First-principles data

Ga2O3 in non-crystalline form, one H2O molecule by rev-vdW-DF2 on r2SCAN+rVV10 geometries (remark: not checked against measurements; a learned potential made the glass; for the intact gas, which may also react with the glass; may be too low, as a cell with no path isn't counted; in some cells the gas reacts beyond the saddle, or one of the path's saddles is unconfirmed, so the barrier may be too low, or a lower site may be missing) => barrier to diffusion (highest point of the easiest path through the glass, relative to the lowest site, median from one cell) 2.50 eV
amorphous SiBCN with 8% H (modelled as Si28B24N54C8H10), one CO molecule by rev-vdW-DF2 on r2SCAN+rVV10 geometries (remark: not checked against measurements; the glass is a bond-switching model; for the intact gas, which may also react with the glass; may be too low, as a cell with no path isn't counted; in some cells counted from a lower form of the glass) => diffusion energy barrier ΔE_diff (top of the easiest pathway through the glass, with the lowest-energy site as zero), median value for 4 cells 1.57 eV
amorphous TiSi2O6, one H2 molecule, at one cell's bottleneck, in a ring of 2 Ti, 4 Si and 6 O atoms, centred 1.94 Å from the nearest atom of the undisturbed glass, closest contact H to O 2.26 Å by r2SCAN+rVV10 (remark: not checked against measurements; a learned potential made the glass; counted from a lower form of the glass) => bottleneck energy of the easiest diffusion path through the glass, relative to the most stable site 0.46 eV
hydrogenated amorphous silicon carbonitride (SiCN:H) with 21% H (modelled as Si46N32C26H28), one Ne atom by PBE0-D3(BJ) on r2SCAN+rVV10 geometries (remark: not checked against measurements; the glass is a bond-switching model; in some cells the top is approximate, as no saddle converged, or counted from a lower form of the glass) => diffusion energy barrier ΔE_diff (top of the easiest pathway through the glass, with the lowest-energy site as zero), median value for 5 cells 1.05 eV